Computed values

## rutile-type magnesium fluoride(1 0 0), 4.7 Å thin film
DFT-PBE results
ionization potential: 9.4 eV

## rhombohedral ordered CdS0.5Se0.5(11-20) [R3m, no. 160], 6.3 Å thin film
DFT-PBE results
ionization potential: 5.7 eV

## VWGe2Si2 [Cmmm], (010) surface, 8.0 Å film
WC results
work function φ: 4.4 eV

## NiHgAl4 [R-3m]
DFT-PBEsol results
V/N: 17 Å3/atom

## 2H delafossite copper indium oxide, point defect Cd_{In}, 1 out of 8
PET-OMat-S+D3(BJ) (machine-learned potential) results
substitutional energy: 1.7 eV

## monoclinic ordered Ge0.3Si0.7 [Cm, no. 8], point defect Sn_{Ge} (site 1 of 3), 1 out of 9
rev-vdW-DF2 results
calculated width of the largest electronic gap close to EF: 0.457 eV
calculated E_LUMO − E_HOMO: 0.457 eV
lab value: Ge0.3Si0.7 (alloy, amorphous): optical gap = 1.5 eV (film, hydrogenated (a-SiGe:H), Tauc plot)

## gallium(III) phosphide
PBE+D3 results
calculated band-gap energy: 1.6 eV
lab value: band gap = 2.27 eV

## tantalum hemicarbide, film with its surfaces parallel to the (10-10) planes, ~8 Å thick, outermost Ta replaced by Nb
DFT-PBE results
average DOS within approximately ±0.2 eV of the Fermi level: 0.776 states/eV per atom

## ZrMoSi [Fmmm]
PET-OMat-S (machine-learned potential) results
E_f: -0.5 eV per atom

## β1-Cu3Al [Fm-3m], (110) surface, 4.1 Å film
DFT-PBE results
surface energy per unit area: 1.3 J/m²

## Ta2N [P-31m], neutral N vacancy (site 1 of 2), 27-atom cell, Ta-rich
DFT (LDA) results
remark: doubtful: it includes the strain energy of another functional's geometry
formation enthalpy: 0.5 eV

## Zr3SiO8 [P-43m]
DFT-PBEsol results
a: 5.011 angstrom